Simulation summary

Q: What does r2SCAN+U give for magnesium manganese niobium oxide (Mg2MnNbO6) (P1)?
A: The rms vibrational amplitude of Mg in the a direction at 298 K is 0.071 angstrom, the square root of the b-axis mean-square displacement of Mg at 298 K is 0.071 angstrom, the rms thermal displacement of Mg atoms parallel to c at 298 K is 0.072 angstrom, the rms vibrational amplitude of Mn in the a direction at 298 K is 0.057 angstrom, the square root of the b-axis mean-square displacement of Mn at 298 K is 0.059 angstrom and the rms thermal displacement of Mn atoms parallel to c at 298 K is 0.056 angstrom.

Task: estimate the r2SCAN+SOC result for LaFeNi intermetallic (Imma).
Answer: orbital moment μL of La with magnetisation parallel to [023] 0.002 μ_B, orbital moment μL of Ni with magnetisation parallel to [023] 0.035 μ_B, orbital moment μL of Fe with magnetisation parallel to [023] 0.050 μ_B, orbital moment per La atom for M ∥ [0 1 −0.36] -0.007 μ_B, orbital moment per Ni atom for M ∥ [0 1 −0.36] 0.039 μ_B and orbital moment per Fe atom for M ∥ [0 1 −0.36] 0.051 μ_B